Calculated properties

Task: estimate the hybrid DFT (HSE06) result for Ta₄Pd(010) surface [Fmmm] (d_slab = 4.5 Å).
Answer: workfunction 4.55 eV

Task: estimate the DFT (PBEsol) result for K₂PdF₄ [C2/m].
Answer: atomic volume 17.2 Å^3/atom

Q: What does DFT (r2SCAN) give for Ca₈Mg₂In(010) surface [Imm2] (d_slab = 8.8 Å)?
A: The DOS near EF (about ±0.2 eV) is 0.825 states/eV per atom.

Q: What does DFT (PBEsol) give for a (100)-oriented slab of YRu₂GeSi (thickness of about 8 Å, with substitution of the outermost Ru by Co)?
A: The workfunction is 4.22 eV.

Q: What does PET-MAD-S 1.6 (machine-learned potential) give for a neutral Sn vacancy in Sr3Ru4Sn4 [I-42m] (33-atom cell, from the pure elements)?
A: The E_f is 3.00 eV.

Task: estimate the hybrid DFT (HSE06) result for a 2D sheet of Si₂Te.
Answer: calculated widest band gap in the vicinity of the Fermi level 0.294 eV and calculated electronic gap between occupied and empty levels 0.294 eV

Task: estimate the optB88-vdW result for Nb₂Pd₄TlGa [Pmmm].
Answer: DOS near EF (about ±0.4 eV) 0.676 states/eV per atom

Q: What does MACE-MPA-0 (machine-learned potential) give for a neutral Ir vacancy in FeIr4Al3 [P4/mmm] (32-atom cell, from the pure elements)?
A: The E_f is 1.36 eV.

Task: estimate the DFT (PBEsol) result for AgAuTe(001) surface [C2/m] (d_slab = 5.6 Å).
Answer: DOS near EF (about ±0.2 eV) 0.230 states/eV per atom

Task: estimate the hybrid DFT (HSE06) result for Sr5SnS6 [C2/m].
Answer: average nearest-neighbor distance around Sr (CN = 6) 3.010 Å

Task: estimate the BEEF-vdW result for Se on the S site (Se_S) (4-fold site) in BaCo₂S₃ [Cmcm] (1 in every 12 substituted).
Answer: DOS near EF (about ±0.4 eV) 0.944 states/eV per atom, spin polarization P close to the Fermi level -6.84 %, total magnetic moment per cell 14.13 μ_B and highest spin moment of any atom 1.518 μ_B

Task: estimate the r2SCAN+D3(BJ) result for MgSnSi₂O₆ [R3].
Answer: harmonic mean of the directional hole effective masses 1.124 mₑ

Task: estimate the DFT (r2SCAN) result for Hf₅Pd₃(110) surface [P4/mmm] (d_slab = 9.1 Å).
Answer: DOS near EF (about ±0.2 eV) 0.756 states/eV per atom

Q: What does DFT (PBEsol) give for Pd₂AuZn [Fm3̄m]?
A: The DOS near EF (about ±0.2 eV) is 0.270 states/eV per atom and the mean Fermi velocity ⟨vF⟩ is 7.530 10⁵ m/s.

Q: What does hybrid DFT (HSE06) give for ZrIrCoZn(110) surface [F4̄3m] (d_slab = 8.7 Å)?
A: The DOS near EF (about ±0.2 eV) is 0.512 states/eV per atom.

Q: What does HISS give for Mn₄Pt₂CuAg [C222] (remark: not the ground state)?
A: The atomic volume is 15.8 Å^3/atom.